First-principles data

[B2GP-PLYP-D3(BJ)//ωB97X-D3(BJ)] reaction GaCl(AsH3)(g) + e⁻ → GaCl⁺(g) + AsH3(g) + 2e⁻ (remark: not checked against measurements): thermochemical threshold energy at 0 K = 10.00 eV
[r²SCAN-D4//ωB97X-D3(BJ)] the gas-phase dissociative electron attachment e⁻ + PdOBr → PdBr + O⁻ (remark: not checked against measurements): thermochemical threshold energy at 0 K = 1.72 eV
[ωB97M-V//ωB97X-D3(BJ)] gas-phase dissociative ionization e⁻ + 1,4-C6H4F2 → C6H4F⁺ (SMILES Fc1cc[c]cc1) + F + 2 e⁻, parent molecule: 1,4-difluorobenzene: thermochemical threshold energy at 0 K = 13.93 eV
[B2GP-PLYP-D3(BJ)//ωB97X-D3(BJ)] InH3⁻ formation from gaseous InH3(CO) by electron-induced dipolar dissociation with loss of CO⁺ (remark: not checked against measurements): thermochemical threshold energy at 0 K = 13.80 eV
[PBE0-D3(BJ)//ωB97X-D3(BJ)] the gas-phase dissociative electron attachment e⁻ + CHF2CF2 → CHF2CF⁻ + F, parent molecule: 1,1,2,2-tetrafluoroethyl radical (remark: not checked against measurements): thermochemical threshold energy at 0 K = 3.40 eV
[ωB97M-V//ωB97X-D3(BJ)] electron-induced dipolar dissociation of gaseous TiCl(NH3) into Cl⁻ and Ti(NH3)⁺ (remark: not checked against measurements; a ground state's spin is unsure): thermochemical threshold energy at 0 K = 6.42 eV
[CCSD(T)//ωB97X-D3(BJ)] dissociative electron attachment to gas-phase OsBr3 yielding Br⁻ and OsBr2 (remark: not checked against measurements): thermochemical threshold energy at 0 K = -0.77 eV
[ωB97M-V//ωB97X-D3(BJ)] capture of a free electron by vapor-phase Ru(CO)2(NH3) with dissociation to Ru(CO)2⁻ + NH3 (remark: not checked against measurements): thermochemical threshold energy at 0 K = 0.19 eV
[ωB97M-V//ωB97X-D3(BJ)] gas-phase dissociative electron attachment e⁻ + Al(allyl)Me2 → AlMe2⁻ + allyl (remark: not checked against measurements): thermochemical threshold energy at 0 K = 2.11 eV
[B2GP-PLYP-D3(BJ)//ωB97X-D3(BJ)] dissociative attachment process e + GaHF2 → H + GaF2⁻ in the gas phase (remark: not checked against measurements): thermochemical threshold energy at 0 K = 0.50 eV
[ωB97M-V//ωB97X-D3(BJ)] the gas-phase dissociative electron attachment e⁻ + dmp → (CH3)2NCH2CH2CH + H⁻, parent molecule: 3-dimethylaminopropyl radical (remark: not checked against measurements; a ground state's spin is unsure): thermochemical threshold energy at 0 K = 3.86 eV
[B2GP-PLYP-D3(BJ)//ωB97X-D3(BJ)] the gas-phase ion-pair formation e⁻ + SiCl2(py) → SiCl(py)⁺ + Cl⁻ + e⁻, py: pyridine (remark: not checked against measurements): thermochemical threshold energy at 0 K = 6.39 eV